amorphous Si3N4 with 4.3 NH2 and 4.3 NH per nm², B2H6 adsorbed, 1.16 nm² cell, gas at 10 Pa by transition-state theory on HSE06-D3(BJ)//r2SCAN+rVV10 (remark: not checked against measurements; one patch of a glass that a learned potential made; the slab has a lower form) => log10 of the equilibrium fractional coverage by the intact molecule, ignoring reactions (250 °C) -6.8
clean (0001) surface of ruthenium, dichlorobis(cyclopentadienyl)hafnium adsorbed on a full inhibitor layer of butanethiol (bound by BuSH → C4H9S* + ½ H2; 5.7 per nm²), 1.57 nm² surface unit cell, gas-phase pressure of 10 Pa by transition-state theory on optB88-vdW//r2SCAN+rVV10 (remark: not checked against measurements; with estimated vibrations) => log10 of the equilibrium fractional coverage by the intact molecule, ignoring reactions (250 °C) -7.8
amorphous SiO2 film surface with an areal OH density of 4.1/nm², tetrakis(dimethylamido)zirconium adsorbed on a full inhibitor layer of bis(dimethylamino)dimethylsilane (bound by SiMe2(NMe2)2 + H* → SiC4H12N* + C2H7N; 2.1 per nm²), 1.45 nm² surface unit cell, gas-phase pressure of 10 Pa by transition-state theory on r2SCAN+rVV10 (remark: not checked against measurements; one patch of a glass that a learned potential made; the slab has a lower form; with estimated vibrations) => log10 of the equilibrium fractional coverage by the intact molecule, ignoring reactions (250 °C) -8.9
clean TiN(100), pinacolborane adsorbed, 1.16 nm² surface unit cell, gas-phase pressure of 10 Pa by transition-state theory on r2SCAN+rVV10 (remark: not checked against measurements) => log10 of the equilibrium fractional coverage by the intact molecule, ignoring reactions (250 °C) 0.0